Calculated properties

Within ωB97M-V/SMD//B3LYP-D4, the first transition state in the aqueous cleavage of the Ti-N bond of Ti(OOH)(OH)2-NHTi(OH)3 (a cluster model of titanium nitride in peroxide) by HF (3 further explicit waters, etchant at 1 mol/L, a path on which the metal first binds the new group; at this point: Ti-F forms) is found to have a Wiberg bond order between the central Ti and the leaving N of 0.54, an IAO-derived charge of the titanium center of 1.47 e, a partial charge on the leaving nitrogen from intrinsic atomic orbital analysis of -0.93 e and a WBI of the forming Ti–F bond of 0.08.
the second transition state in the aqueous cleavage of the Ti-N bond of Ti(OH)3-NHTi(OH)3 (a cluster model of the oxidised surface of a nitride of Ti) by Cl⁻ (3 further explicit waters, etchant at 1 mol/L, a path on which the metal first binds the new group; at this point: Ti-N breaks) was studied in ωB97M-V/SMD//B3LYP-D4, where its Wiberg bond order between the central Ti and the leaving N equals 0.07, its IAO-derived charge of the titanium center equals 1.33 e and its partial charge on the leaving nitrogen from intrinsic atomic orbital analysis equals -0.92 e.